Formula; Space group; Theory; Birefringence; Refractive index
tetragonal CsLi2BaCl5; No. 123; r²SCAN, of the electrons alone, at long wavelengths; 0.014; 1.657
orthorhombic Ra2ZrSe4; No. 62; r²SCAN, of the electrons alone, at long wavelengths; 0.106; 2.310
LiBiS2; C2/m; r²SCAN, of the electrons alone; 0.802; 3.383
HgBO2; C2; HSE06, of the electrons alone, at long wavelengths; 0.320; 1.761
orthorhombic KNbB2O6; No. 33; r²SCAN, of the electrons alone, at long wavelengths; 0.041; 1.798
Hg2Ge2O5; C2; HSE06, of the electrons alone, at long wavelengths; 0.374; 1.796
rhombohedral K3AuPo2; No. 167; r²SCAN, of the electrons alone, at long wavelengths; 0.746; 2.158
rhombohedral ZrTaO3(BO3); No. 146; r²SCAN, of the electrons alone, at long wavelengths; 0.079; 2.065